Calculated properties

1. SnPtS3Se in Cm: optB88-vdW calculated direct gap Eg,dir 1.100 eV
2. Rb2NbSeBr3F2 in Fmm2, No. 42: mBEEF calculated direct gap Eg,dir 2.185 eV
3. Li2HgGeTe4 in I-42m: HSE06 calculated direct gap Eg,dir 1.234 eV, hole effective mass (harmonic mean over directions) 0.311 m_0
4. LiHgBr3 in C2/m, No. 12: HSE06+D3(BJ) calculated direct gap Eg,dir 3.028 eV